Compound	Case	Functional	Distance from central Mo to ligand O [Å]	Distance from central Mo to ligand Cl [Å]	Cl–Mo–Cl valence angle [degrees]	Narrowest Cl–Mo–O angle [degrees]	Largest ∠Cl–Mo–O [degrees]	O–Mo–O valence angle [degrees]
gaseous MoO2Cl2	name: dichlorodioxomolybdenum	ωB97X-D3(BJ)	1.656	2.243	112	109	110	107